First-principles data

At the HSEsol level, FeRuPt4Ni4 [#99] (+1.5% biaxial strain in the (110) plane) shows a computed band gap of 0.00 eV.
According to r2SCAN, Co2C [#58] (-0.8% uniaxial strain along [001]) has a computed band gap of 0.00 eV.
At the HSE06 level, Nb5Ta [#189] (on the lattice of Hf5Ta) shows a computed band gap of 0.00 eV.
At the HSE06 level, LaPtSbO6 [#149] (-2.4% biaxial strain in the (10-10) plane) shows a computed band gap of 4.22 eV.
According to LDA, NbMoTi2O8 [#21] has a computed band gap of 0.00 eV.
At the r2SCAN+SOC level, ZrIr6Al [#123] (-1% uniaxial strain along [001]) shows a computed band gap of 0.00 eV.
According to PBEsol, Sc4Sn3Ge [Pmm2] (-3% uniaxial strain along [001], other dimensions held) has a computed band gap of 0.00 eV.
According to M08-HX, ZnNbVO6 [#8] (-1% uniaxial strain along [100]) has a computed band gap of 7.37 eV.
At the HSE06 level, ordered Mg0.2Hg0.8S [#156] (P3m1 order with 10% unlike pairs) shows a computed band gap of 0.73 eV.
At the rev-vdW-DF2 level, a sheet of HfS2 shows a computed band gap of 1.31 eV.
According to MN15, MgNb2S4 [#58] has a computed band gap of 2.39 eV.
At the WC level, BaSCl [#12] shows a computed band gap of 2.21 eV.
According to evGW@r2SCAN, Cs2SO3 [#164] has a computed band gap of 7.46 eV.
According to r2SCAN+rVV10, GeSb2Te4 [R3m] (+2.4% uniaxial strain along [11-20]) has a computed band gap of 0.22 eV.
At the LDA level, NaBrF2 [R-3m] (at 5 GPa) shows a computed band gap of 0.74 eV.
At the HSE06 level, BaGe3Te4 [#6] (+0.75% biaxial strain in the (100) plane) shows a computed band gap of 0.87 eV.